Calculations on Ruddlesden–Popper Li$_{2}$O$_{7}$SrTa$_{2}$ (I4/mmm) (-1.5% [001] uniaxial strain) with DFT (PBE) yield an average transverse strain of 0.224 %.

Calculations on CdZn5S4Se2 (P3m1) (+0.8% uniaxial strain along [1-100]) with DFT (PBE) yield an average transverse strain of -0.227 %.

With DFT (PBEsol), we obtain for hexagonal CoSiTi (P-62m) (-2% [1-100] uniaxial strain) an average transverse strain of 0.588 %.

Calculations on trigonal NiPtTe$_{2}$ (P-3m1) (+1.5% [1-100] uniaxial strain) with DFT (PBE) yield an average transverse strain of -0.603 %.

Calculations on trigonal AlCu$_{2}$GaO$_{4}$ (P-3m1) (-1% [0001] uniaxial strain) with DFT (PBEsol) yield an average transverse strain of 0.307 %.

With DFT (PBEsol), we obtain for trigonal ordered Sn$_{0.5}$Si$_{0.5}$C (P3m1) (-1% [0001] uniaxial strain) an average transverse strain of 0.157 %.

Calculations on Nb7Co6 (R-3m) (+1% uniaxial strain along [0001]) with DFT (PBEsol) yield an average transverse strain of -0.288 %.

Calculations on trigonal AlAs$_{5}$Ga$_{5}$P (P3m1) (+1.5% [1-100] uniaxial strain) with DFT (PBE) yield an average transverse strain of -0.307 %.

With DFT (PBE), we obtain for ZrO2 (P42/nmc) (-0.5% uniaxial strain along [001]) an average transverse strain of 0.048 %.

Calculations on rhombohedral ordered AlP$_{0.5}$As$_{0.5}$ (R3m) (+3% [0001] uniaxial strain) with DFT (PBEsol) yield an average transverse strain of -0.606 %.

Calculations on hexagonal BaCl$_{2}$ (P-62m) (-1% [11-20] uniaxial strain) with DFT (PBEsol) yield an average transverse strain of 0.354 %.

With DFT (PBEsol), we obtain for rutile HfO$_{2}$ (+2% [110] uniaxial strain) an average transverse strain of -0.256 %.

With PBE+D3(BJ), we obtain for Mo2S3Te (P3m1) (-0.75% uniaxial strain along [0001]) an average transverse strain of 0.042 %.

With PBE+D3(BJ), we obtain for trigonal HfPtSe$_{6}$Sn (P3m1) (-1% [1-100] uniaxial strain) an average transverse strain of 0.319 %.

With DFT (PBE), we obtain for tetragonal AlLaO$_{3}$ (I4/mcm) (-1.5% [001] uniaxial strain) an average transverse strain of 0.441 %.

Calculations on trigonal MnPtTe$_{2}$ (P-3m1) (+1.5% [11-20] uniaxial strain) with DFT (PBE) yield an average transverse strain of -0.581 %.

With r2SCAN meta-GGA, we obtain for Ruddlesden-Popper MnO$_{4}$Sr$_{2}$ (-2% [110] uniaxial strain) an average transverse strain of 0.458 %.

Calculations on hexagonal close-packed Ti (+0.5% [1-100] uniaxial strain) with DFT (PBE) yield an average transverse strain of -0.160 %.

With DFT (PBE), we obtain for rhombohedral CuGaO$_{6}$Ti$_{2}$ (R3) (-0.8% [1-100] uniaxial strain) an average transverse strain of 0.277 %.

With DFT-LDA, we obtain for tetragonal Al$_{4}$PtZn (I422) (-1.6% [001] uniaxial strain) an average transverse strain of 0.424 %.

Calculations on delta-MoN (P6$_{3}$mc) (+1.5% [0001] uniaxial strain) with DFT (PBEsol) yield an average transverse strain of -0.450 %.

Calculations on rutile F$_{2}$Zn (P4$_{2}$/mnm) (+3% [001] uniaxial strain) with DFT (PBE) yield an average transverse strain of -1.236 %.

Calculations on tetragonal GeMoSi (I4mm) (+4.5% [110] uniaxial strain) with DFT (PBE) yield an average transverse strain of -0.556 %.

Calculations on tetragonal ordered Hf$_{0.25}$Zr$_{0.75}$O$_{2}$ (P-4m2) (+1.6% [110] uniaxial strain) with r2SCAN meta-GGA yield an average transverse strain of -0.298 %.

Calculations on CdHgSSe (P3m1) (+0.75% uniaxial strain along [11-20]) with DFT (PBE) yield an average transverse strain of -0.271 %.

Calculations on trigonal Cr$_{2}$K$_{3}$NaO$_{8}$ (P-3m1) (+1% [0001] uniaxial strain) with DFT (PBEsol) yield an average transverse strain of -0.188 %.

Calculations on tetragonal WO3 (P4/ncc) (+3% uniaxial strain along [110]) with DFT (PBEsol) yield an average transverse strain of 0.306 %.

With DFT (PBEsol), we obtain for hexagonal MgO$_{3}$Zn$_{2}$ (P6$_{3}$mc) (+0.8% [1-100] uniaxial strain) an average transverse strain of -0.293 %.

Calculations on trigonal AlAsGaSb (P3m1) (-0.8% [0001] uniaxial strain) with DFT (PBE) yield an average transverse strain of 0.141 %.

With DFT (PBEsol), we obtain for Sc2GaN3 (P-3m1) (-2.4% uniaxial strain along [11-20]) an average transverse strain of 0.667 %.

With DFT (PBEsol), we obtain for hexagonal La$_{2}$O$_{2}$S (-2.4% [0001] uniaxial strain) an average transverse strain of 0.725 %.

Calculations on tetragonal perovskite O$_{3}$PbTi (-1.6% [110] uniaxial strain) with DFT (PBEsol) yield an average transverse strain of 1.658 %.